Computed values

[ωB97X-D3(BJ)] transition structure for formation of WH3(CH3)3 and SiH3CH3 via gas-phase ligand exchange of WH2(CH3)4 with SiH4, S = 0 pathway: distance between the Si and C atoms of the bond being made = 2.03 Å, Mayer bond order of the developing silicon–carbon bond = 0.79
[PBEsol on HSE06 geometries] amorphous Al2O3 on amorphous In3GaZn2O8, interstitial H (charge +1; 6.8 Å into the amorphous In3GaZn2O8 from the interface; nearest its centre are H at 0.0 Å, O at 1.0 Å and O at 1.7 Å) in a stack (remark: atoms' shifts narrowly missed their lab check; one small model of the interface): initial-state Zn 2p XPS shift produced by the defect at a single atomic site 3.4 Å from its center = 0.30 eV, initial-state In 3d XPS shift produced by the defect at a single atomic site 3.5 Å from its center = 0.18 eV, initial-state O 1s XPS shift produced by the defect at a single atomic site 3.5 Å from its center = 0.21 eV
[HSE06 on r2SCAN+rVV10 geometries] free-standing (011) slab of polar orthorhombic (Pca21) HfO2 with 8 cation layers, polar axis [001], adsorbed species: OH⁻ (positive face) and H⁺ (negative face), 1 each per 37 Å² (remark: not checked against measurements; the bare film is only metastable; sensitive to the arrangement of H): ΔIP vs. bare film (bulk VBM reference, mean of both surfaces) = 0.54 eV
[PBEsol ΔSCF on HSE06 geometries] all-amorphous Al2O3-on-InGaZnO4 stack, Al atom (bonded to 5 O at 1.75 to 2.06 Å; 2.1 Å from the defect's centre; 5.1 Å into the amorphous Al2O3 from the interface) at an O vacancy (charge +2; 4.3 Å into the amorphous Al2O3 from the interface) in a stack (remark: atoms' shifts narrowly missed their lab check; one small model of the interface; includes a wider rearrangement of the stack; the frozen core made Al's shifts 12% off in test molecules): aluminum 2p binding energy minus its average over the interior of the amorphous Al2O3 lacking the defect = 0.50 eV, Al 2p initial-state shift with respect to the average binding energy in the interior of the amorphous Al2O3 without the defect = 0.54 eV, Al 2p CLS, screening part (ref. mean line inside defect-free a-Al2O3) = -0.04 eV
[rev-vdW-DF2] SiH4* → SiH3* + H* over Si-terminated tetragonal MoSi2(112) in the presence of 9.7 CO per nm², 1.24 nm² surface supercell (remark: the layer has a lower arrangement that the search missed; the surface itself rearranges; may include a further rebuilding of the surface): d(Si–H) at the transition state for the bond being cleaved = 1.90 Å, modulus of the imaginary harmonic frequency of the transition structure on a rigid slab = 230 cm⁻¹, net Bader charge of the adsorbate at the transition state = -0.21 e, zero-point energy correction to the forward activation energy = -0.01 eV
[PBE0-D3(BJ)/SMD//B3LYP-D4] the aqueous cleavage of the Si-N bond of Si(CH3)3-NHSiH3 (a cluster model of SiCN) by HO2⁻ (keeping its O-O bond), 3 further explicit waters, etchant at 1 mol/L, direct path with no adduct (remark: this method missed its lab check; the change with temperature is unreliable; ωB97M-V's Si-N barriers are far below those from measured etch rates): log₁₀(k_TST/s⁻¹) per bond (80 °C, [etchant] = 1 M) = -1.3
[r2SCAN+rVV10] a shorted capacitor of polar (Pca21) ZrO2 (111) between Ru(0001) electrodes, 6 cation planes thick, hcp Ru strained to fit the film, abrupt single-domain model, polarization counted from cubic fluorite, with 1/2 O removed for each outermost cation at its top interface, polarized away from the top interface, at the interface that the polarization points toward (remark: not checked against measurements): surface density of contacts between the film's O and the electrode's Ru = 6.6 per nm², shortest O(film)–Ru(electrode) distance = 2.03 Å, average O(film)–Ru(electrode) bond length = 2.09 Å, surface density of contacts between the film's Zr and the electrode's Ru = 30.6 per nm², shortest Zr(film)–Ru(electrode) distance = 2.96 Å, average Zr(film)–Ru(electrode) bond length = 3.34 Å
[RPBE//r2SCAN+rVV10] adsorbate-free TiN(100), reaction SiH2Cl2 → SiH2Cl* + Cl* (dissociative adsorption), surface cell area 1.16 nm² (remark: r2SCAN+rVV10 missed its lab check on barriers; its electronic state is in doubt): transition-state energy relative to the adsorbed state = 0.26 eV, energy of the transition state above the separated reactants = -0.01 eV, reverse barrier = 0.30 eV
[PBEsol on HSE06 geometries] ordered Hf0.5Zr0.5O2 (Pc), (Si_Hf + Si_Hf) complex, polar orthorhombic phase, Hf and Zr in alternate (001) planes, charge -1, spin 1/2, about C1 symmetry, nucleus: Hf with 7 O at 2.01 to 2.27 Å, 3.42 Å from the atom with the most spin (remark: this charge is never the stable one): atomic spin population (Voronoi partitioning) = 0.091 electrons
[optB88-vdW//rev-vdW-DF2] AlH2 adsorbed on Al-terminated Ni2Al3(10-11) (remark: the same calculation in rev-vdW-DF2 missed its lab check): formation energy with respect to solid Al and gas-phase H2 = -0.66 eV
[rev-vdW-DF2] Al(dmap)(CH3)2 adsorbed on Al-terminated NiAl(100), dmap: 1-dimethylamino-2-propoxide (remark: this method missed its lab check; some starts fell apart, so it may be short-lived): E_ads (negative if bound) = -2.24 eV, formation energy referenced to solid Al and gas-phase CH4, H2O, NH3 and H2 = 1.98 eV
[r2SCAN] B diffusion along the Σ9 (114)[1-10] symmetric tilt grain boundary in fcc Rh (remark: this method missed its lab check): Em of interstitial B along [1-10] = 0.89 eV, Em of interstitial B along [22-1] = 2.14 eV
[r2SCAN+rVV10] hydroxylated α-cristobalite SiO2(101) (single silanols, 4.9 OH/nm²), loss peak (mostly the O-H stretch of OH bonded to Si) in the infrared difference spectrum (after less before, reacting groups only, field normal to the surface, 20 cm-1 line width) of the step O-SiMe3* + Si2Cl6 → O-Si(SiCl3)Cl2* + SiMe3Cl (earlier: SiMe3(NMe2) binds at O-H and loses NMe2 as HNMe2; SiCl3 = trichlorosilyl), 1.6 nm² supercell (remark: such values missed their lab check in r2SCAN+rVV10; the product may have lower forms): harmonic frequency = 3784 cm⁻¹
[r2SCAN+rVV10] B2H6 adsorbed on a free monolayer of WSe2, coverage 0.66 per nm², intact: net charge of the adsorbed species by Bader partitioning = -0.02 e, vacuum level shift upon adsorption = 0.00 eV
[LAK with a full core hole on r2SCAN geometries] In-Zn-O in the amorphous phase (In:Zn at. ratio 1:2), O atom (neighbours Zn at 1.96 Å (which has 4 O), Zn at 2.09 Å (4 O), Zn at 2.10 Å (4 O), In at 2.21 Å (5 O); 3.03 Å from the defect) at an O vacancy (charge +2; the missing O was bonded to 4 Zn; nearest metals Zn at 2.0 Å, Zn at 2.4 Å, Zn at 2.8 Å, Zn at 2.8 Å and Zn at 3.1 Å), 1 eV broadening applied, energy calibrant: measured ZnO peak (remark: not checked against measurements; a learned potential made the glass; includes a lasting rearrangement of the glass): oxygen K-edge photoabsorption cross section at peak 1 of 4 = 1.09 Mb, O K-edge XANES peak height (absolute cross section, 2nd of 4 peaks) = 0.75 Mb, σ_abs at the 3rd of 4 O K-edge peaks = 0.42 Mb, O K-edge XAS intensity at the top of peak 4 of 4 (as a cross section) = 0.43 Mb
[r2SCAN] amorphous In2O3, In atom (neighbours O at 2.09, 2.13, 2.13, 2.16, 2.41 and 2.62 Å; nearest metal In at 3.06 Å; 2.49 Å from the defect) at an O vacancy (charge +2; the missing O was bonded to 4 In; nearest metals In at 2.3 Å, In at 2.5 Å, In at 2.5 Å, In at 2.7 Å and In at 3.7 Å) (remark: not checked against measurements; a learned potential made the glass; without the cell's charged background, about 0.2 eV higher per unit of positive charge; with the core hole its sign may differ): In 1s binding energy shift without final-state effects, relative to the In average in the defect-free film = 0.51 eV, initial-state In 1s core-level shift (CLS) from the same atom's binding energy in the pristine structure = 0.54 eV